formula & symmetry & case & theory & result & expt. \\
\hline
rhenium osmium boride Re6OsB3 & No. 186 & - & r2SCAN & formation energy per atom -0.21 eV per atom & - \\
intermetallic LaAgSn & No. 216 & - & r2SCAN & volume per atom 28.3 Å³/atom & - \\
TlAuPSe3 & No. 12 & - & PBE & calculated Eg 0.86 eV & - \\
barium silver titanium selenide BaAg2TiSe4 & No. 13 & - & PBEsol & mass per unit volume 5.24 g cm⁻³ & - \\
K2PtCl6-type rubidium hexachlorohafnate & - & - & r2SCAN+rVV10 & mass per unit volume 3.70 g cm⁻³; energy relative to competing phases -108 meV per atom; cohesive energy (E_coh) 4.16 eV per atom & - \\
RbCuHfS3 & Cmcm & - & r2SCAN & r2SCAN electronic dielectric constant 6.50 & - \\
CaNi2Pt3 & P6/mmm & - & r2SCAN & formation energy per atom -0.50 eV per atom & - \\
cinnabar-type mercuric selenide & No. 152 & - & r2SCAN+rVV10 & bulk modulus B0 26 GPa & HgSe (zincblende, F-43m): bulk modulus = 50 GPa \\
W9O24Cl5 & No. 3 & - & r2SCAN & calculated min. direct gap 0.74 eV & - \\
MnNbSbO6 & No. 102 & species: CO2 & r2SCAN+U & energy release (−ΔE) on reactive uptake of CO2 0.31 eV per molecule; CO2 mass uptake (step 1) 6.0 % & - \\
potassium sodium manganese oxide KNaMn2O4 & No. 12 & - & r2SCAN+rVV10 & volume per atom 11.6 Å³/atom & - \\
Rb3Bi2Br9 & P-3m1 & - & HSE06 & calculated min. direct gap 3.13 eV & Rb3Bi2Br9 (orthorhombic, Pnma): band gap = 2.62 eV \\